First-principles data

## SmInTeSe [No. 160], (1,1) superlattice
PET-OMat-S (machine-learned potential) results
elastic Debye temperature: 181.8 K

## NpO<sub>2</sub>F<sub>2</sub> (neptunyl fluoride), atomically thin sheet
BEEF-vdW results
energy of formation: -3.05 eV per atom

## Fe<sub>3</sub>CuBi<sub>4</sub>Te<sub>4</sub> [No. 6]
DFT (r2SCAN) results
remark: not the ground state
volume: 31.4 Å³ per atom

## MgHfNbC [P2/c], 2 + 2 superlattice
PET-MAD-S 1.6 (machine-learned potential) results
volume: 16.7 Å³ per atom

## BaSrZn<sub>4</sub>Bi<sub>4</sub> [No. 59], (2,2) superlattice
PET-OMat-S (machine-learned potential) results
volume: 28.8 Å³ per atom

## WBC [No. 13], (2,2) superlattice
r2SCAN+SOC results
density of states within about 0.4 eV of the Fermi level: 0.320 states/eV per atom

## Cu<sub>6</sub>InSn [No. 123], (1,1) superlattice
r2SCAN+D3(BJ) results
density of states within about 0.4 eV of the Fermi level: 0.268 states/eV per atom

## NbS<sub>2</sub>H, atomically thin sheet, two monolayers stacked with a 180° twist, sulfur above niobium
TASK results
electron affinity: 4.15 eV

## Mn<sub>4</sub>Fe<sub>2</sub>AlGa [No. 47], (1,1) superlattice
vdW-DF results
net moment: 1.40 μB per atom

## LiCuSiS3 [P1], 2 + 2 superlattice
DFT (r2SCAN) results
calculated band gap: 1.95 eV

## ordered AlP<sub>0.5</sub>Sb<sub>0.5</sub> [No. 166]
DFT (r2SCAN) results
reflectance at 589 nm: 36.61 %
refractive index at 589 nm: 3.063
extinction coefficient at 589 nm: 1.679
refractive index at 193 nm: 0.890
extinction coefficient at 193 nm: 2.665

## AlB2-type calcium disilicide
DFT (r2SCAN) results
energy of formation: -0.33 eV per atom
expt.: CaSi2 (R-3m): formation enthalpy -151 kJ/mol

## KRuO<sub>3</sub> [No. 221]
DFT-PBEsol results
volume: 11.5 Å³ per atom

## MgNb2C [R-3m]
optB86b-vdW results
density of states within about 0.4 eV of the Fermi level: 0.593 states/eV per atom

## ordered Ta<sub>0.5</sub>Nb<sub>0.5</sub>Te<sub>2</sub> [No. 156], (2,2) superlattice
r2SCAN+D3(BJ)-ATM results
remark: doubtful: it includes the strain energy of another functional's geometry
energy of formation: -0.46 eV per atom

## CoRhIn<sub>4</sub> [No. 47], (2,2) superlattice
SevenNet-0 (machine-learned potential) results
energy of formation: -0.17 eV per atom

## CaTlSeBr [R3m]
DFT (LDA) results
hole mass (harmonic mean over directions): 0.496 m_e

## CoNiPt<sub>2</sub> [No. 47], (4,4) superlattice
PET-OMat-S (machine-learned potential) results
volume: 13.4 Å³ per atom

## CdSnSe [No. 67]
r2SCAN-L results
reflectance at 589 nm: 60.41 %
refractive index at 589 nm: 4.310
extinction coefficient at 589 nm: 3.918
refractive index at 193 nm: 0.733
extinction coefficient at 193 nm: 1.494

## TiAu<sub>2</sub> [No. 139]
WC results
density of states within about 0.4 eV of the Fermi level: 0.688 states/eV per atom
spin polarisation near the Fermi level: 21.63 %
largest spin moment on one atom: 0.242 μB

## Zn<sub>2</sub>SiGeP<sub>2</sub>Sb<sub>2</sub> [No. 1], (3,3) superlattice
hybrid DFT (HSE06) results
mean distance from Ge to its 4 nearest neighbours: 2.488 Å

## Zr<sub>2</sub>V<sub>3</sub>W [No. 166]
PET-OMat-S (machine-learned potential) results
shear modulus (Hill average): 22.90 GPa
Young's modulus (Hill average): 65.03 GPa
elastic constant C11: 158.7 GPa
elastic constant C12: 110.1 GPa
elastic constant C13: 123.1 GPa
elastic constant C33: 206.3 GPa

## CuAgC<sub>4</sub>N<sub>6</sub> [No. 38], (2,2) superlattice
rev-vdW-DF2 results
remark: doubtful: two programs disagree under rev-vdW-DF2
volume: 13.7 Å³ per atom

## Ni3Sn [P63/mmc]
hybrid DFT (HSE06) results
remark: doubtful: it includes the strain energy of another functional's geometry
energy of formation: -0.17 eV per atom
expt.: formation enthalpy -99.6 kJ/mol, or -0.258 eV/atom (LT, 298 K, nominal composition Ni0.74Sn0.26, tin solution calorimetry)